First-principles data

DFT-HSE06 predicts that a Zn-on-Ga substitution in wurtzite GaN (charge 0, spin 1/2, about Cs symmetry, nucleus: Ga with 4 N at 1.93 to 1.95 Å, 1.95 Å from the atom with the most spin) has a ⁶⁹Ga quadrupole coupling constant of 8.55 MHz, an asymmetry parameter η of 0.56, a spin density integrated over the atom's Voronoi cell of -0.004 electrons, a s-projected spin magnetization within the atom's PAW sphere of -0.005 electrons, a p-orbital spin population in the atom's PAW sphere of -0.007 electrons and an integrated d spin density inside the atomic PAW sphere of 0.008 electrons.

PBEsol on HSE06 geometries gives N on O's site next to a vacancy of Ga in beta-Ga2O3 (C2/m) (charge -1, spin 1/2, on the Ga site with 4 O at a mean 1.84 Å and the O site with 3 Ga at a mean 1.87 Å, about C1 symmetry, nucleus: Ga with 6 O at 1.93 to 2.05 Å, 2.9 Å from the atom with the most spin) (remark: this charge is never the stable one) a ⁶⁹Ga quadrupole coupling constant of -6.75 MHz and a spin density integrated over the atom's Voronoi cell of 0.005 electrons.

r²SCAN on HSE06 geometries gives a Rh-on-Ga substitution in indium gallium zinc oxide (InGaZnO4) (P2/m, No. 10) (Ga and Zn ordered in rows, charge +1, spin 1/2, about Cs symmetry, nucleus: Ga with 5 O at 1.85 to 2.19 Å, 3.4 Å from the atom with the most spin, mean of 2 alike) a ⁶⁹Ga quadrupole coupling constant of -12.5 MHz and a spin density integrated over the atom's Voronoi cell of 0.011 electrons.

DD-PBE0 on HSE06 geometries predicts that Ga on Ti's site in rutile TiO2 (P42/mnm) (charge 0, spin 1/2, about C1 symmetry, nucleus: Ga with 6 O at 1.93 to 2.04 Å, part of the defect, 2.04 Å from the atom with the most spin) has a ⁶⁹Ga quadrupole coupling constant of -8.18 MHz and a spin density integrated over the atom's Voronoi cell of -0.006 electrons.